First-principles data

According to PBE, trigonal ordered Mg₀.₅Zn₀.₅O (P3m1) ((0001) in-plane biaxial strain of +1.2%) has a relative change in the (0001) interplanar spacing of -1.293 %.
According to PBEsol, trigonal In₃P₂Sb (P3m1) ((0001) in-plane biaxial strain of +2%) has a relative change in the (0001) interplanar spacing of -1.181 %.
At the PBE level, rhombohedral GaInO₃ (R3c) ((0001) in-plane biaxial strain of +3%) shows a relative change in the (0001) interplanar spacing of -2.267 %.
At the PBEsol level, rhombohedral Ge₂Si₂C (R3m) ((0001) in-plane biaxial strain of -3%) shows a relative change in the (0001) interplanar spacing of 1.943 %.
According to r2SCAN, trigonal Zn₄TeSSe₂ (P3m1) ((0001) in-plane biaxial strain of -1%) has a relative change in the (0001) interplanar spacing of 0.537 %.
According to PBE+D3(BJ), hexagonal WSSe (P6̄m2) ((0001) in-plane biaxial strain of -1%) has a relative change in the (0001) interplanar spacing of 0.345 %.
At the r²SCAN+D3(BJ) level, InGaS2 (P63mc) (+3% biaxial strain in the (0001) plane) shows a relative change in the (0001) interplanar spacing of -1.706 %.
At the PBE level, rhombohedral LiBiO₃ (R3̄c) ((0001) in-plane biaxial strain of +2%) shows a relative change in the (0001) interplanar spacing of -1.726 %.
At the PBE level, rhombohedral CuInC₂O₆ (R3̄) ((0001) in-plane biaxial strain of +2.25%) shows a relative change in the (0001) interplanar spacing of -2.485 %.
According to PBEsol, Cd2AsCl (R3m) (+0.8% biaxial strain in the (0001) plane) has a relative change in the (0001) interplanar spacing of -0.750 %.
At the PBEsol level, rhombohedral ordered Sn₀.₅Ge₀.₅Te (R3m) ((0001) in-plane biaxial strain of -1%) shows a relative change in the (0001) interplanar spacing of 1.047 %.
According to r2SCAN, trigonal CdHgZn₂S₄ (P3m1) ((0001) in-plane biaxial strain of -1%) has a relative change in the (0001) interplanar spacing of 0.708 %.
According to PBEsol, trigonal CoPt₃Al₆ (P3m1) ((0001) in-plane biaxial strain of +1.6%) has a relative change in the (0001) interplanar spacing of -1.046 %.
At the r²SCAN+D3(BJ) level, trigonal S (P3₂21) ((0001) in-plane biaxial strain of +1.5%) shows a relative change in the (0001) interplanar spacing of -0.112 %.
At the PBE level, hexagonal ordered Ge₁.₅Sn₁.₅N₄ (P6̄) ((0001) in-plane biaxial strain of -2.4%) shows a relative change in the (0001) interplanar spacing of 0.689 %.
At the PBE+D3(BJ) level, trigonal ZrReS₃Te (P3m1) ((0001) in-plane biaxial strain of -1.2%) shows a relative change in the (0001) interplanar spacing of 0.424 %.